Computed values

Compound; Space group; System; Method; Result
Si5C7; Amm2; -; rev-vdW-DF2; density of states N(E) averaged over approximately EF ± 0.4 eV 0.245 states/eV per atom
NaNb4O5F; P4/mmm; -1% biaxial strain in the (001) plane; WC; density of states N(E) averaged over approximately EF ± 0.4 eV 0.240 states/eV per atom
Hf2ZrTi3H6; Pm; under uniaxial strain of +2.4% in the [001] direction; PBEsol; density of states N(E) averaged over approximately EF ± 0.4 eV 0.603 states/eV per atom
TiMo3Co8; P-4m2; -; SCAN; "density of states N(E) averaged over approximately EF ± 0.4 eV 1.138 states/eV per atom; spin polarization near the Fermi level -19.60 %; largest atomic spin magnetic moment 1.571 μ_B"